Computed values

[r2SCAN] GaAlPAs (112̄0) surface (P3m1), 3.9 Å thick film: specific surface energy = 0.7 J m⁻²
[PBEsol] NbMo2 (I4/mmm), (110) surface, 13.4 Å film: specific surface energy = 3.0 J m⁻²
[r2SCAN] W3Al8 (C2/m), (100) surface, 13.4 Å film: specific surface energy = 2.5 J m⁻²
[rev-vdW-DF2] La2WN4 (Fddd), (010) surface, 13.3 Å film (remark: doubtful: it includes the strain energy of another functional's geometry): specific surface energy = 1.6 J m⁻²
[r2SCAN] Zr₈N₃O₂ (110) surface (C2/m), 16.5 Å thick film: specific surface energy = 1.9 J m⁻²
[EAM (force field)] Ta2Al (I4/mcm), (101) surface, 5.9 Å film: specific surface energy = 1.5 J m⁻²
[LDA] Rb₂HgGeSe₄ (100) surface (I4̄), 15.5 Å thick film (remark: doubtful: it includes the strain energy of another functional's geometry): specific surface energy = 0.2 J m⁻²
[r2SCAN] MgPt8 (I4/mmm), (110) surface, 5.9 Å film: specific surface energy = 2.0 J m⁻²
[SevenNet-l3i5 (machine-learned potential)] CeRu₂P₂ (100) surface (I4/mmm), 6.0 Å thick film (remark: doubtful: the cell's symmetry or starting geometry may have kept it from a lower structure): specific surface energy = 1.6 J m⁻²
[LDA] RbMgIrCl₆ (112̄0) surface (P312), 6.3 Å thick film (remark: doubtful: it includes the strain energy of another functional's geometry): specific surface energy = 0.5 J m⁻²
[r2SCAN] Ag₃Cu₇ (110) surface (P4mm), 3.9 Å thick film: specific surface energy = 1.4 J m⁻²
[optB88-vdW] Pd₆Ge₂Sb (101̄0) surface (P6̄2m), 6.2 Å thick film (remark: doubtful: it includes the strain energy of another functional's geometry): specific surface energy = 1.4 J m⁻²
[MEAM (force field)] Pt₃Ni₇ (110) surface (C2/m), 14.0 Å thick film: specific surface energy = 2.0 J m⁻²
[HSE06] Fe₃Si₄ (001) surface (C2/m), 4.4 Å thick film (remark: doubtful: it includes the strain energy of another functional's geometry): specific surface energy = 1.7 J m⁻²
[r²SCAN+D3(BJ)-ATM] ScPdCu (100) surface (Cmcm), 4.2 Å thick film: specific surface energy = 1.7 J m⁻²
[SOGGA] Ce₃Rh₂ (0001) surface (R3̄), 10.6 Å thick film (remark: doubtful: it includes the strain energy of another functional's geometry): specific surface energy = 1.2 J m⁻²